Computed values

Compound	Symmetry	System	Theory	Remark	Result
tetragonal Lu2CoAl8	P4/mmm, no. 123	-	LDA	-	N(E) within ~0.4 eV of E_F 0.317 states/eV per atom
hexagonal LaIr3GeSi	P6/mmm, no. 191	-4.5% equibiaxial strain in (0001), other strain components zero	PBEsol	doubtful	N(E) within ~0.4 eV of E_F 0.292 states/eV per atom
orthorhombic Nb8C3N5	Pmmm, no. 47	-	WC	-	N(E) within ~0.4 eV of E_F 0.421 states/eV per atom
Hf4Zr3N7	R-3m	+3% shear strain between [0001] and [1-100]	r2SCAN	-	N(E) within ~0.4 eV of E_F 0.299 states/eV per atom; strain energy 6.547 meV per atom; shear stress 5.914 GPa
orthorhombic Pd3P	Pnma, no. 62	[010] axis strained uniaxially by +0.8%	AM05	-	N(E) within ~0.4 eV of E_F 0.384 states/eV per atom
tetragonal TiNbO4	P-421m, no. 113	-	PBEsol	-	N(E) within ~0.4 eV of E_F 0.523 states/eV per atom
monoclinic ordered Sn0.25Ge0.75	Cm, no. 8	-	PBE+SOC	-	N(E) within ~0.4 eV of E_F 0.099 states/eV per atom
monoclinic HfZr4TiN6	Cm, no. 8	under biaxial strain of -2.4% in the (100) plane	PBE	-	N(E) within ~0.4 eV of E_F 0.297 states/eV per atom; strain energy 19.64 meV per atom; average in-plane stress (σ_xx + σ_yy)/2 (tensile > 0) -11.55 GPa